Within r²SCAN on r²SCAN+rVV10 geometries, a surface O atom (bonded to H and Si, and to Ti of the adsorbate; 0.1 Å above the adsorbate-free surface's top heavy atom) beside intact adsorbed Ti(OEt)4 on α-cristobalite SiO2(101) with 4.9 Q³ silanols/nm² (surface coverage 0.61 nm⁻²) is found to have a Bader atomic charge q(O) in the electronic ground state of -1.49 e and a Bader charge on core-ionised O, counting the hole's positive charge of -1.04 e.
Within HSE06, the F_{Se} defect in 3R-indium(II) selenide (at the 3a Wyckoff position with 3 In nearest neighbours, average distance 2.65 Å) (remark: a further charge may be stable; this method missed its lab check) is found to have an upper limit of the stable charge-state range of 1 e and a lowest stable charge state of -1 e.
Within LDA, perovskite CaTiO3 ((001) film at -1% biaxial strain, space group P21/m, pseudocubic axes a ≤ b) (remark: not checked against measurements) is found to have a lattice constant a of 3.729 Å, a lattice constant b of 3.729 Å, a lattice parameter c of 3.798 Å, a formula unit volume Vfu of 52.81 Å³, an average cation–anion–cation bond angle between linked octahedra of 152.6 ° and a maximum absolute deviation of the lattice angles α, β, γ from 90° of 1.2 °.
Gd-substituted m-phase Hf0.5Zr0.5O2 (P21/c) with a Gd cation fraction of 12.5% and a compensating O-vacancy fraction of 3.12% (in-plane lattice fixed to the polar phase's (001) plane at 0% biaxial strain, most stable orientation of this phase, one Hf14Zr14Gd4O62 special quasirandom structure) was studied in r²SCAN+rVV10, where its mean Z* of Gd equals 3.99 e, its mean Z* of Hf equals 5.12 e, its mean Z* of Zr equals 5.19 e and its mean Z* of O equals -2.59 e.
Within a collision-limit estimate on r²SCAN-D4//PBE0-D3(BJ), the gas-phase reaction FeCpI(CO)2 → FeI(CO)2 + Cp (remark: not checked against measurements; a ground state's spin is unsure) is found to have a log10(k∞,max/s⁻¹) at 200 °C of -13.8, a log10(k∞,max/s⁻¹) at 300 °C of -7.6 and a log10(k∞,max/s⁻¹) at 400 °C of -3.2.
Within ωB97M-V//ωB97X-D3(BJ), gaseous Ga(C5Me5)Me (name: methyl(pentamethylcyclopentadienyl)gallium) is found to have a Ga 4s character of the added electron's orbital after structural rearrangement of the anion of 34 %, a C 2p character of the added electron's orbital after structural rearrangement of the anion of 29 %, a Ga 4p character of the added electron's orbital after structural rearrangement of the anion of 25 %, a C 2s character of the added electron's orbital after structural rearrangement of the anion of 5 % and an RMS orbital radius r_rms of the additional electron in the rearranged negative ion of 2.1 Å.
Within r2SCAN, a Ga atom (neighbours O at 1.85, 1.85 and 1.86 Å; nearest metal Zn at 3.05 Å; 1.82 Å from the defect) with the most spin in its sphere at an O vacancy (charge +1; the missing O was bonded to 1 In, 2 Ga and 1 Zn; nearest metals Ga at 1.8 Å, Zn at 2.3 Å, Ga at 2.4 Å, In at 2.5 Å and Ga at 3.6 Å) in amorphous In-Ga-Zn oxide (In:Ga:Zn = 1:2:1) (remark: not checked against measurements; a learned potential made the glass; this method's Ga and In couplings were 30 to 70% too small in two measured radicals; the isotropic part lacks core polarization; this form is never the stable one in HSE06) is found to have an isotropic hyperfine coupling a_iso of gallium-69 of 2053 MHz, a ⁶⁹Ga principal hyperfine coupling (smallest in magnitude) of 1983 MHz, a principal ⁶⁹Ga hyperfine coupling constant of intermediate magnitude of 1983 MHz and a ⁶⁹Ga hyperfine coupling Azz (largest-magnitude principal value) of 2192 MHz.
The reaction BH3(g) + H* → BH2* + H2(g) (exchange with a surface group; the two bonds swap partners) at a surface Si atom on H-covered Si(001)-2×1, with one P atom just under the site (2.36 nm² cell) was studied in HSE06-D3(BJ)//r²SCAN+rVV10 (remark: not checked against measurements; a higher saddle may lie on the way; its electronic state is in doubt; the saddle covers only a later part of the step), where its forward reaction barrier from the adsorbed state equals 0.83 eV and its apparent activation energy (TS relative to the separated reactants) equals -0.13 eV.
MoH* dissociation into Mo* and H* on the Si-terminated (10-11) surface of hexagonal MoSi2 was studied in r²SCAN+rVV10//rev-vdW-DF2 (remark: this method puts whole depositions too far uphill), where its ΔE of reaction with adsorbates at infinite separation equals -0.08 eV.
the gas-phase dissociative ionization e⁻ + SiH3(CH2SiMe3) → SiH3 + CH2SiMe3⁺ (rearranged) + 2 e⁻ was studied in PBE0-D3(BJ)//ωB97X-D3(BJ) (remark: not checked against measurements), where its thermochemical threshold at 0 K equals 10.02 eV.
Within PBEsol, tetragonal HfO2:La,Ta (P42/nmc, 6.25% La and 6.25% Ta relative to all cations) (in-plane lattice fixed to the polar phase's (001) plane at 0% biaxial strain, most stable orientation of this phase, one Hf28La2Ta2O64 special quasirandom structure) (remark: not checked against measurements; the tetragonal cell is distorted, and is tetragonal only on average) is found to have a short lattice constant of the pseudocubic cell of 5.057 Å, an intermediate edge length of the pseudocubic cell of 5.106 Å and a largest of the three pseudocubic cell lengths of 5.251 Å.
Within r²SCAN+rVV10//rev-vdW-DF2, the surface reaction CH3OH_ads → CH2OH_ads + H_ads on Mo(110) with 10.7 × 10¹⁴ cm⁻² of preadsorbed F (supercell area of 1.12 nm²) (remark: the same calculation in rev-vdW-DF2 missed its lab check on clean surfaces' barriers; the layer rearranges into a lower form than its reference; the layer has a lower arrangement that the search missed; the barrier may be too high, as the path starts above the reactants' lowest state; counts from the reactant's rearranged layer; the top may be too high, as its layer is in a higher form than the reactant's) is found to have a transition-state energy relative to the adsorbed reactant of 1.12 eV.